| formula | space group | case | theory | electron effective mass [m₀] |
|---|---|---|---|---|
| SrMoS4 | I41/amd | +1.5% biaxial strain in the (001) plane | GLLB-SC | 0.74 |